Compound, Space group, System, Theory, Remark, Result
"aqueous cleavage of the Si-O bond of SiH-O at a corner of the cage Si4O6, whose other corners bear H (a cluster model of hydrogen silsesquioxane) by H3PO4", -, "3 further explicit waters, etchant at 1 mol/L, associative path", ωB97M-V/C-PCM//B3LYP-D4, this method missed its lab check, "overall free-energy barrier ΔG‡ (25 °C, largest climb from the reactants or any earlier minimum) 49.3 kJ mol⁻¹; per-bond log10 TST rate (rate in s⁻¹) for 1 M etchant at T = 25 °C 4.2"
*SiH3F → *SiH2F + *H on NiSi2(111) (Si-terminated), -, -, rev-vdW-DF2, -, "d(Si–H) at the transition state for the bond being cleaved 1.83 Å; ν‡ (magnitude of the imaginary frequency, fixed slab) 300 cm-1; net QTAIM charge on the adsorbate in the transition state -0.36 e; ZPVE correction to the forward barrier height -0.08 eV"
"surface-bound Ti(CH3)2 on (210)-oriented TiSi (silicon termination, axial lengths b < c < a)", -, -, rev-vdW-DF2, -, net charge of the adsorbed species by Bader analysis 0.08 e; work function change upon adsorption at one adsorbate per 0.97 nm² -0.63 eV; harmonic ν_max of the adsorbate 2929 cm-1
"Si(100)-(2×1), with one Cl on each dimer atom", -, "etch step (*Si)SiCl3 + *Si-Cl → *Si-*Si + SiCl4(g) (SiCl4 leaving, with a neighbour's Cl; once the site has reacted with 2 Cl2), 1.18 nm² cell", r²SCAN+rVV10, this method missed its lab check on barriers; includes the strain of a crowded layer, ΔE‡ 0.42 eV; reverse activation barrier relative to the adsorbed products 1.09 eV; overall barrier including desorption (largest rise from any state to a later one) 0.42 eV
amorphous InGaZnO4, -, "O atom (bonded to 2 In and 1 Ga; 2.94 Å from the defect) at an O vacancy holding one H (charge -1; as H on metal; the missing O was bonded to 2 In and 1 Ga; nearest metals Ga at 2.1 Å, Ga at 2.3 Å, In at 2.6 Å, In at 2.8 Å and In at 3.5 Å)", r²SCAN, "such values missed their lab check; a learned potential made the glass; it may ionize in a larger cell; metals trap two of the electrons, and in HSE06 such forms are almost never as stable as charge +1", C_Q(¹⁷O) 4.82 MHz; η_Q 0.22
interstitial F at the metastable form of the coincidence interface of C54 TiSi2(001) with N-terminated wurtzite AlN(000-1), -, "one solute atom per 0.79 nm², matched at 4:9 surface cells, rotated by 0.1°, AlN strained by 2.5% and 1.9%, with a the shortest axis and c the longest", GGA-PBEsol, "not checked against measurements; an idealized interface, with no sites tried inside the AlN; the clean interface may be only metastable", "minimum segregation energy over all sites, referenced to an interstitial site in bulk TiSi2 (negative = attractive) -3.81 eV"
the reaction Ta(NH3)I* → TaI* + NH3* on N-terminated ε-TaN(10-11), -, -, RPBE//rev-vdW-DF2, -, "intrinsic activation energy of the surface step, from the adsorbed reactant 0.58 eV"
gas-phase reaction Fe(CO)4(OH2) → Fe(CO)4 + H2O, -, -, a collision-limit estimate on PBE0-D3(BJ), not checked against measurements; a ground state's spin is unsure; at the collision or kT/h limit, "log10 k_∞ (s⁻¹), upper bound, 200 °C 13.0; log10 k_∞ (s⁻¹), upper bound, 300 °C 13.1; log10 k_∞ (s⁻¹), upper bound, 400 °C 13.1"
Mo(110)-(2×1) with 0.5 ML of O in threefold hollow sites, -, "O atom (bonded to C, and to Mo of the surface) of intact adsorbed tricarbonyl(1,3-cyclohexadiene)ruthenium, coverage 0.89 per nm²", RPBE ΔSCF on r²SCAN+rVV10 geometries, "not checked against measurements; at best metastable, as a reacted form is lower", "core-level O 1s binding-energy shift (relative to O bonded to C in gaseous Ru(chd)(CO)3, after adding the adsorbate-free surface's work function) -2.83 eV"
polar orthorhombic (Pca21) ZrO2 with Ga on 6.25% of the cation sites and compensating vacancies on 1.56% of the O sites, -, "(001) film at +3% biaxial strain, one quasi-random Zr30Ga2O63 cell", r²SCAN+rVV10, not checked against measurements; the polar phase is strongly distorted, lattice constant a 5.419 Å; lattice constant b 5.202 Å; cell parameter c 4.995 Å
amorphous Al2O3 with 7.2×10¹⁴ OH/cm², -, "reaction O-H* + GaCl3 → O-GaCl2* + HCl, 1.11 nm² cell", rev-vdW-DF2//r²SCAN+rVV10, r2SCAN+rVV10 missed its lab check on barriers; one patch of a glass that a learned potential made; other bonds change too; the saddle covers only part of the step; the slab has a lower form, E_TS relative to the separated reactants -0.66 eV
O_i in a-In-Ga-O (In:Ga = 1:5), -, "at a site where it rests at charge 0 as a peroxide ion, with O bonded to Ga at 1.95 Å, Ga at 1.98 Å, and O bonded to Ga at 1.92 Å, In at 2.58 Å", r²SCAN, "a learned potential made the glass; not checked against measurements, and a related check on crystals missed; a single hole may be bound too weakly; one site in one model", effective electron–electron correlation energy U -0.02 eV
"IrAl (CsCl prototype), Σ3 (112)[1-10] symmetric tilt GB, O interstitial", -, one solute atom per 0.88 nm², RPBE, not checked against measurements, "minimum segregation energy over all sites, referenced to an interstitial site in bulk IrAl (negative = attractive) -1.79 eV"
BaCu8P4, I4/m, r2SCAN structure, HSE06 + Boltzmann transport with a constant mean free path, not checked against measurements, "transverse ordinary magnetoresistance Δρ/ρ_0 (three-axis mean, B × mean free path = 100 T·nm) 2.6 %; transverse ordinary magnetoresistance Δρ/ρ_0 (three-axis mean, B × mean free path = 1000 T·nm) 50 %; three-axis-averaged longitudinal orbital magnetoresistance at Bλ = 100 T·nm 1.4 %; three-axis-averaged longitudinal orbital magnetoresistance at Bλ = 1000 T·nm 25 %"
Ga2O3 (amorphous), -, "O atom (bonded to 3 Ga; 2.66 Å from the defect) (the higher in coupling of 2 such) at an O vacancy holding one H (charge +1; as H on metal; the missing O was bonded to 3 Ga; nearest metals Ga at 1.7 Å, Ga at 1.9 Å, Ga at 2.5 Å, Ga at 3.1 Å and Ga at 3.5 Å)", r²SCAN, such values missed their lab check; a learned potential made the glass, C_Q(¹⁷O) 4.68 MHz; η_Q 0.52
amorphous In-Ga-Zn oxide (In:Ga:Zn = 2:1:2), -, "Zn atom (neighbours O at 1.90, 2.01 and 2.03 Å; H at 1.57 Å; nearest metal Zn at 2.79 Å; 1.57 Å from the defect) at an O vacancy holding one H (charge -1; as H on metal; the missing O was bonded to 1 In, 1 Ga and 2 Zn; nearest metals Ga at 1.5 Å, In at 1.9 Å, Zn at 2.2 Å, In at 3.0 Å and In at 3.6 Å)", LAK ΔSCF on r²SCAN geometries, "not checked against measurements; a learned potential made the glass; metals trap two of the electrons, and in HSE06 such forms are almost never as stable as charge +1; without the cell's charged background, about 0.2 eV higher per unit of positive charge", Zn 2p XPS binding energy shift vs. the mean over Zn atoms in the defect-free film 0.17 eV